DFT results

According to MS0, a tantalum substitutional on zinc (site 2 of 8) in zinc(II) sulfide (#156) (1 in 24) (remark: doubtful: it includes the strain energy of another functional's geometry) has a ΔE_sub of 3.70 eV.

According to PBEsol, titanium at a substitutional site (16-fold site) in tantalum metal (#194) (1 in 36) has a ΔE_sub of 0.56 eV.